Simulation summary

With r2SCAN, we obtain for MgAlIn₂ (No. 119) ((001) biaxial strain, ε = +3%) (remark: doubtful) an energy relative to the unstrained structure of 7.627 meV atom⁻¹. With r2SCAN, we obtain for Ta₂WC₂Si (No. 107) a heat of formation of -0.18 eV/atom. Calculations on Mg₂SnPbS₂Se₂ (No. 8) with PBEsol (remark: doubtful) yield an effective mass of electrons of 0.33 m_0. Calculations on ScAgGa (No. 44) with PET-OMat-S (machine-learned potential) yield a Hill shear modulus of 42.88 GPa, an aggregate Young's modulus Y (VRH) of 109.6 GPa, a Poisson's ratio from the Hill-averaged bulk and shear moduli of 0.278, a longitudinal sound velocity vl (polycrystalline) of 4.628 km/s, a vt (polycrystal) of 2.566 km/s and a θD from the mean sound velocity of 319.4 K. Calculations on RuAuZn₂ (No. 225) with LDA yield a mean atomic volume of 13.6 A^3/atom. Calculations on MgY2ScO (P4/mmm) with HISS (remark: doubtful: it relaxed to a cell whose proportions differ from the given one's by over 8%) yield a min. optical phonon freq. at Γ (imag. as negative) of 108.7 cm^-1. Calculations on In₂GaAl₃As₆ (No. 21) with GW (G0W0 from r2SCAN) yield a calculated Eg^dir of 1.763 eV. With LDA, we obtain for CaSrZnN₂ (No. 107) a heat of formation of -1.05 eV/atom.